Calculations on the recoil ejection of WF2 from the surface of initially adsorbate-free W(110) slab with F added at an areal density of 7.1 nm⁻² (recoil of 12.25 eV along the outward normal given to the entire WF₂ group with the ligands it shares with neighbours, 10 W–W and 3 F–W surface bonds, W 1.55 Å beneath the top atom, cell area 0.85 nm², 0 K, one trajectory) with r2SCAN molecular dynamics yield an outward normal displacement Δz of WF₂ at 184.49 fs of 3.52 angstrom, an outward normal displacement Δz of WF₂ at 236.79 fs of 4.01 angstrom and an outward normal displacement Δz of WF₂ at 302.17 fs of 4.52 angstrom.